Computed values

ωB97M-V/C-PCM//B3LYP-D4 run on the aqueous cleavage of the Si-O bond of Si(CH3)3-OSiH3 (a cluster model of a low-k organosilicate) by water (helped by HF), 3 further explicit waters, etchant at 1 mol/L, direct path with no adduct (remark: this method missed its lab check) finished: Gibbs free energy barrier at 25 °C (largest rise from the reactants or any preceding minimum) = 118.7 kJ/mol, log10 of the Eyring rate constant per bond (s⁻¹) at 25 °C and 1 M etchant = -8.0
PBE0-D3(BJ)//ωB97X-D3(BJ) run on the gas-phase dissociative ionization e⁻ + HfCp(OH)2 → HfCp(OH) + OH⁺ + 2 e⁻ (remark: not checked against measurements) finished: 0 K thermochemical limit for the reaction = 18.40 eV
LAK on r2SCAN geometries run on low-density amorphous InGaZnO4 (5.53 g/cm³), O atom (neighbours Ga at 1.94 Å (which has 5 O), Zn at 2.01 Å (4 O), In at 2.12 Å (5 O), In at 2.20 Å (5 O); 3.3 Å from the defect) at interstitial H (charge -1; as H on metal; nearest metals Zn at 1.6 Å, Zn at 1.7 Å, In at 3.2 Å, In at 3.4 Å and Zn at 3.4 Å) (remark: such values missed their lab check; a learned potential made the glass; usually not the lowest form at this charge) finished: electric quadrupole coupling constant C_Q of the O-17 nucleus = -2.17 MHz, asymmetry parameter of the nuclear quadrupole interaction = 0.54
DFT-PBEsol run on H diffusion along the coincidence interface of Rh(111) with Ti-terminated TiN(111), matched at 16:13 surface cells, rotated by 13.9°, TiN strained by -0.4% and -0.4% (remark: the same calculation in r2SCAN missed its lab check; an idealized interface) finished: energy barrier for interstitial hydrogen migration parallel to [-101] = 0.60 eV, energy barrier for interstitial hydrogen migration parallel to [1-21] = 0.60 eV
rev-vdW-DF2 with HSE06 band edges run on zinc-blende AlP [F-43m], interstitial C, with the pure elements as reservoirs (remark: a lower state may be missing; not checked against measurements) finished: formation energy (EF = Eg/2) = 4.38 eV, lowest-formation-energy charge state at midgap = 0.00 e
ωB97M(2)//PBE0-D3(BJ) run on the gas-phase reaction MgCpH → MgCp + H (remark: not checked against measurements) finished: BDE at 298 K = 289.7 kJ/mol
hybrid DFT (HSE06) run on alpha-Al2O3 [R-3c], Cu on Al's site, charge -1, spin 1/2, about C1 symmetry, nucleus: O with 4 Al at 1.84 to 2.01 Å, 4.18 Å from the atom with the most spin finished: ¹⁷O A-tensor eigenvalue of smallest magnitude = -1.67 MHz, intermediate-magnitude principal value of the ¹⁷O hyperfine tensor = -1.72 MHz, oxygen-17 hyperfine interaction tensor eigenvalue farthest from zero = -3.70 MHz, core correction A1c to the ¹⁷O Fermi-contact hyperfine coupling = 0.41 MHz
CCSD(T)//ωB97X-D3(BJ) run on gas-phase dissociative ionization e⁻ + AlCl(NHtBu) → Al(NHtBu)⁺ + Cl + 2 e⁻ (remark: not checked against measurements) finished: 0 K thermochemical limit for the reaction = 11.19 eV
DFT (r2SCAN) run on GaAs [P63mc], extrinsic stacking fault on (0001) finished: excess volume per unit fault area, ΔV/A = -0.056 Å, electron potential-energy step across the fault, towards the cation face = -0.001 eV
collision theory for hard spheres 5 Å across run on gas-phase insertion pathway from SiH3N(CH3)2 + SiH2 to CH3N(CH3)SiH2SiH3 (remark: not checked against measurements; no saddle was found, and the real rate may be far lower; may be far slower at low pressure) finished: log10 k∞ at 100 °C (upper limit, k∞ in cm³ molecule⁻¹ s⁻¹) = -9.3, log10 k∞ at 200 °C (upper limit, k∞ in cm³ molecule⁻¹ s⁻¹) = -9.3, log10 k∞ at 300 °C (upper limit, k∞ in cm³ molecule⁻¹ s⁻¹) = -9.2, log10 k∞ at 400 °C (upper limit, k∞ in cm³ molecule⁻¹ s⁻¹) = -9.2
LAK + Boltzmann transport with a constant relaxation time run on ZrMoSi [Pnma], r2SCAN structure, axes b < a < c (remark: the same calculation in r2SCAN missed its lab check on Hall coefficients for a constant mean free path; a component's sign depends on the scattering that is assumed) finished: ordinary Hall coefficient R0 at 295 K in a weak field parallel to a (negative for electron-like carriers) = -0.396 ×10⁻¹⁰ m³/C, initial slope dρ_H/dB of the ordinary Hall resistivity for B ∥ b at 295 K (negative if electron-like) = -7.57 ×10⁻¹⁰ m³/C, ordinary Hall coefficient R0 in the low-field limit (T = 295 K, H ∥ c, negative for electrons) = 2.39 ×10⁻¹⁰ m³/C, 295 K ordinary Hall coeff. (low field, avg. over directions, − for electrons, + for holes) = -1.86 ×10⁻¹⁰ m³/C
DFT (r2SCAN) run on Sc at the Σ3 (112)[1-10] symmetric tilt grain boundary in bcc Mo, substituting on the most compressed Mo site, one solute atom per 0.73 nm² (remark: this method missed its lab check) finished: segregation energy ΔE_seg from a bulk Mo substitutional site (negative if bound) = 0.18 eV
optB88-vdW//rev-vdW-DF2 run on reaction Al(CH3CH(CH2)CH3)2(iPr-amd)* → Al(CH3CH(CH2)CH3)2* + iPr-amd* on Al/Ni-terminated NiAl(110), iPr-amd: N,N'-diisopropylacetamidinate (remark: the same calculation in rev-vdW-DF2 missed its lab check; a much lower path may exist; only an estimate, as no saddle converged) finished: barrier height from the adsorbed reactant to the transition state = 1.53 eV, transition-state energy relative to the gas-phase reactant = 0.19 eV
HSE06 on r2SCAN geometries run on a-In–Ga–Zn–O with cation ratio In:Ga:Zn = 4:2:3, In atom (bonded to 6 O; 3.47 Å from the defect) at an O vacancy (charge +2; the missing O was bonded to 3 In; nearest metals In at 2.3 Å, In at 2.4 Å, In at 2.7 Å, Ga at 3.0 Å and Zn at 3.1 Å) (remark: such values missed their lab check, which had only other elements; a learned potential made the glass; includes a lasting rearrangement of the glass) finished: QCC C_Q for In-115 = -301 MHz
r2SCAN ΔSCF on r2SCAN+rVV10 geometries run on hydroxylated m-HfO2(-111) with terminal and bridging OH coverages of 2.3 and 2.3 nm⁻², F atom (bonded to B) of intact adsorbed BF3, coverage 0.76 per nm² (remark: its lab check passed, but had no case like this) finished: F 1s BE (vs. E_vac of the adsorbate-free surface, one-point calibration to experiment) = 691.45 eV
r2SCAN molecular dynamics run on initially bare TiN(100), then modified (N replaced by O: 8.4 per nm²), recoil ejection of Ti from the surface, kick along the outward normal to the Ti atom, which has 2 Ti-N and 3 Ti-O bonds to the surface and lies 0.36 Å below the highest atom, 0.71 nm² cell at 0 K (remark: not checked against measurements; the free atom's calculated spin isn't the real one's; from the kinematics of one elastic head-on hit from behind, so not a sputtering threshold) finished: minimum incident He ion energy to reach the recoil threshold = 23.2 eV, minimum incident Ne ion energy to reach the recoil threshold = 7.91 eV, minimum incident Ar ion energy to reach the recoil threshold = 6.65 eV, minimum incident Kr ion energy to reach the recoil threshold = 7.13 eV, minimum incident Xe ion energy to reach the recoil threshold = 8.42 eV, threshold electron energy for knock-on ejection = 128 keV
hybrid DFT (HSE06) run on β-trisilicon tetranitride [P6_3/m], Si vacancy defect (VSi), charge -1, spin 1/2, about C1 symmetry, nucleus: N with 3 Si at 1.74 to 1.75 Å, 2.59 Å from the atom with the most spin finished: nitrogen-14 hyperfine interaction tensor eigenvalue closest to zero = 6.23 MHz, nitrogen-14 hyperfine interaction tensor eigenvalue with the middle absolute value = 6.32 MHz, largest-magnitude principal component of the nitrogen-14 hyperfine interaction = 22.0 MHz, core-polarization correction to the ¹⁴N Fermi-contact hyperfine coupling = -5.00 MHz
ωB97M-V/C-PCM//B3LYP-D4 with no outer waters and a literature proton hydration energy run on aqueous equilibrium [VO2(H2O)4]⁺ + Cl⁻ + H⁺ ⇌ [VOCl(OH)(H2O)3]⁺ + H2O (remark: not checked against measurements, and ωB97M-V/SMD's mean absolute error on binding constants is 8.1 log units) finished: log_10 K (25 °C) = -3.3
DFT (LDA) run on Pca2_1 ZrO2:(Gd,Ge) with 6.25% Gd and 3.12% Ge on the cation sublattice and 1.56% charge-compensating V_O on the O sublattice, stress-free, one quasi-random Zr29Gd2GeO63 cell, single domain, axis 1 the long one and 3 along the polarization as counted from fluorite (remark: not checked against measurements) finished: piezoelectric tensor component d31 = 0.0 pm/V, piezoelectric tensor component d32 = -2.9 pm/V, piezoelectric tensor component d15 = 1.4 pm/V, piezoelectric tensor component d24 = 11.5 pm/V
scalar-relativistic PBE0 run on isolated Cd⁰–Te⁰ atom pair, lowest electronic state found, head-on collision, by centre-of-mass energy (remark: not checked against measurements) finished: closest-approach distance at 1000 eV = 0.727 Å, closest-approach distance at 3000 eV = 0.525 Å
rev-vdW-DF2 run on Pt adatom defect in free-standing monolayer h-BN (remark: such values missed their lab check) finished: trap level Et − Ev (+/0) = -0.46 eV, (+1/0) transition level referenced to vacuum = -6.44 eV, trap level Et − Ev (0/-) = 3.19 eV, (0/-1) transition level referenced to vacuum = -2.78 eV
r2SCAN-D4/SMD//B3LYP-D4 run on Si–N bond cleavage by aqueous OH⁻ in the silicon nitride cluster model Si(NHSiH3)2F-NHSiH3, 3 further explicit waters, etchant at 1 mol/L, associative path (remark: this method missed its lab check; ωB97M-V's Si-N barriers are far below those from measured etch rates) finished: Gibbs free energy barrier at 25 °C (largest rise from the reactants or any preceding minimum) = 46.4 kJ/mol, log10 of the Eyring rate constant per bond (s⁻¹) at 25 °C and 1 M etchant = 4.7
r2SCAN+rVV10//rev-vdW-DF2 run on reaction 3 RhCl(PF3)2(g) + 11/2 SiH3CH3(g) → Rh3Si4(s) + 6 PF3(g) + 3/2 SiCl2(g) + 33/4 H2(g) + 11/2 CH3(g) (remark: this method missed its lab check, putting depositions too far uphill) finished: electronic energy of reaction = 6.79 eV, Gibbs free energy change at 200 °C for gaseous reactants and products each at 1 bar = -2.36 eV, Gibbs free energy change at 300 °C for gaseous reactants and products each at 1 bar = -4.00 eV, Gibbs free energy change at 400 °C for gaseous reactants and products each at 1 bar = -5.63 eV
r2SCAN+rVV10 run on CH2-bridged OSG (SiCOH) with CH2 at 25% of the bridging sites (modeled as Si32C16O48H32), reaction Si-O + H2O → Si-OH + H-O of one molecule with one Si-O bond, at one 1.64 Å bond picked as typical, with the attacked Si bonded to 2 O and 2 C, and the leaving O to 2 Si at an angle of 131° to the bond, in the product (remark: the glass is a bond-switching model) finished: attacked-Si Bader charge = 3.02 e, leaving O Bader charge = -1.45 e, net atomic charge of the molecule's O from Bader analysis = -1.47 e, net atomic charge of the transferred H from Bader analysis = 0.64 e
r2SCAN+rVV10 run on HfO2:Si (Pca2₁, Si on 6.25% of cation sites), (111) film at +2% biaxial strain, one quasi-random Hf30Si2O64 cell, uniform polarization reversal through the tetragonal structure (remark: the polar phase is strongly distorted; the tetragonal structure is distorted) finished: mean anion–cation relative displacement = 0.373 Å, effective charge per anion over the polarisation reversal path = -1.90 e
DFT-PBEsol run on Er-doped, O-deficient tetragonal ZrO2 (P42/nmc) with Er on 6.25% of cation sites and compensating vacancies on 1.56% of O sites, clamped to the polar phase's (001) plane at -2% biaxial strain, in its own lowest orientation, one quasi-random Zr30Er2O63 cell (remark: not checked against measurements) finished: minimum pseudocubic lattice parameter = 4.963 Å, intermediate axis length of the pseudocubic unit cell = 5.123 Å, maximum pseudocubic lattice parameter = 5.159 Å
rev-vdW-DF2//r2SCAN+rVV10 run on α-cristobalite SiO2(101) with 4.9 single silanols per nm², reaction O-H* + SiMe3Cl + NMe3 → O-SiMe3* + NMe3·HCl (first ligand exchange), 1.63 nm² cell (remark: r2SCAN+rVV10 missed its lab check on barriers; a lower path may exist; the relay never takes the proton) finished: Ea from the adsorbed state = 1.10 eV, transition-state energy relative to the separated reactants = -0.29 eV, reverse barrier height with respect to the products in their adsorbed state = 1.05 eV
DFT-PBEsol run on 5-atom Au cluster on the Al(111) surface, lowest form found, unreacted with the surface (remark: the same calculation in r2SCAN+rVV10 missed its lab check; a larger cell may hold a lower, longer shape) finished: per-atom dissociation energy of the supported cluster into isolated adatoms = 0.17 eV, reaction energy for cluster(N) → cluster(N−1) + isolated adatom, all adsorbed = 0.24 eV, energy per atom above the bulk-metal reference = -0.21 eV, E_bind per atom, free-atom reference (positive = stable) = 3.94 eV, E_3 + E_2 − EN (adsorbed clusters, N the total number of atoms) = 0.22 eV
DFT (LDA) run on Sm-substituted polar orthorhombic ZrO2 with Sm on 6.25% of cation sites and 1.56% of the O sites vacant to compensate it, stress-free, one quasi-random Zr30Sm2O63 cell, lowest unconstrained path found for polarization reversal in 32 formula units (remark: not checked against measurements) finished: ferroelectric switching barrier = 24.4 meV per formula unit
ωB97M-V//ωB97X-D3(BJ) run on gaseous CF2CFCF (remark: not checked against measurements) finished: IP_ad = 9.08 eV
RPBE ΔSCF on r2SCAN+rVV10 geometries run on clean (010)-oriented NiSi surface (Pnma convention, b shorter than a and c), F atom (bonded to Si of the surface) of reacted CH2F2 (split into CH2F (on Si) and F (on Si)), coverage 0.89 per nm² (remark: its lab check passed, but had no case like this; the thin slab distorts; the surface is metastable, as it has a lower form; other products may be lower) finished: F 1s binding energy (referenced to the Fermi level, calibrated to one measured line) = 685.05 eV
r2SCAN+rVV10 run on H/Si(001)-(2×1) (fully covered apart from the reacting sites), band of the wag of SiH2 bonded to two Si (mixed with the bend of SiH bonded to Cl and two Si; one mode per cell) at the reacting site before the step Cl* + H* → HCl(g) (with both atoms from the first of two neighbouring top atoms that aren't dimerised (SiH-Cl and SiH-H); each site atom also has an outer H), 2.4 nm² cell (remark: not checked against measurements; this method's intensities are noisy on Si and Ge, and weak ones by twofold or more) finished: out-of-plane IR intensity per cell = 0.1 km/mol